Simulation summary

- amorphous In-Ga-Zn oxide (In:Ga:Zn = 4:2:3), hydroxyl's O at an O vacancy holding two H (charge +2): HSE06 ΔSCF on r2SCAN geometries (remark: a learned potential made the glass) 1σ scatter in ΔE_B(O 1s) over 6 sites 0.33 eV
- 4H-carborundum, Co in an interstitial position (Co_i): DD-RSH-CAM (remark: a lower state may be missing; less sure for a partly filled d or f shell; this method missed its lab check) charge-state transition level (+2/+1) referenced to the VBM 0.64 eV, charge-state transition level (+2/+1) under the CBM 2.70 eV, charge-state transition level (+1/-1) referenced to the VBM 3.10 eV, charge-state transition level (+1/-1) under the CBM 0.24 eV
- adsorbed NH2NH on Ir(111) with preadsorbed NH at 7.8 per nm², supercell area of 1.03 nm²: RPBE//rev-vdW-DF2 (remark: the same calculation in rev-vdW-DF2 missed its lab check on clean surfaces; the layer rearranges into a higher form than its reference, and a lower one may exist) formation energy (reference species: NH3(g), H2(g)) 2.75 eV, ΔE_ads relative to the clean surface (positive = weaker adsorption) 1.34 eV
- palladium monosilicide (Pnma, #62), complex of one Si atom on an Pd site and one Pd vacancy: r2SCAN + transition-state theory with r2SCAN vibrations (remark: this method missed its lab check on diffusion in compounds; a lower path may exist) lg D of the migrating defect in the [100] direction (a axis), D in cm² s⁻¹, 300 °C -20.3
- amorphous In-Ga-O with In:Ga = 3:1, O atom (bonded to 3 In and 1 Ga at 1.87 to 2.45 Å), melt-quench model no. 2, without defects: LAK on r2SCAN geometries (remark: such values missed their lab check; a learned potential made the glass) oxygen-17 quadrupolar coupling C_Q 2.39 MHz
- individual Ne atom on a suspended single-layer h-BN membrane with an isolated nitrogen monovacancy, the relaxed defect's two sides differ, and one is called the upper: transition-state theory on HSE06-D3(BJ) on r2SCAN+rVV10 geometries (remark: not checked against measurements; rough, by a factor of ten or more; no tunnelling) base-10 logarithm of the membrane-crossing rate per opening in s⁻¹ from the gas phase at 1 bar and 25 °C -99.8, base-10 logarithm of the membrane-crossing rate per opening in s⁻¹ from the gas phase at 1 bar and 400 °C -40.9
- gaseous FeH(CO)3⁻, triplet, anion of: tricarbonylhydridoiron: B2GP-PLYP-D3(BJ)//ωB97X-D3(BJ) (remark: the singlet is spin-contaminated, so the true gap may differ much; a ground state's spin is unsure; spin-contaminated) S–T gap E_singlet − E_triplet (without ZPVE) -0.49 eV
- β-Si3N4(0001), surface coverage 6.0 NH2 nm⁻² and 6.0 NH nm⁻², reaction N-SiH2(NHtBu)* + NH3 → N-SiH2(NH2)* + tBuNH2 (co-reactant's ligand exchange; following N-H* + SiH2(NHtBu)2 → N-SiH2(NHtBu)* + tBuNH2; the grafted Si is bonded to one NH of the surface), 1.50 nm² supercell: ωB97M-V//r2SCAN+rVV10 with a CCSD(T) cluster correction (remark: r2SCAN+rVV10 missed its lab check on barriers) barrier height referenced to the adsorbed state 1.59 eV, energy of the transition state above the separated reactants 1.23 eV, reverse barrier height with respect to the products in their adsorbed state 1.66 eV, overall activation energy, largest rise from any state to a later one, with desorption included 1.59 eV